Simulation summary

GW (G0W0 from r²SCAN) predicts that NiPtF6 in R-3 has a calculated min. direct gap of 4.60 eV, a calculated band-gap energy (incl. SOC) of 4.23 eV, an absolute energy difference between the majority- and minority-spin VBMs of 0.55 eV, a separation of the spin-resolved conduction band edges Ec↑ and Ec↓ of 0.00 eV, a QP weight at the VBM of 0.64 and a Z_CBM of 0.75.